Simulation summary

We ran r2SCAN+rVV10 on B1 KBr and found that its net magnetic moment is 0.0 μB/atom.

We ran r2SCAN+U on Mg4FeO5 (C2/m, no. 12) and found that its net magnetic moment is 0.0 μB/atom.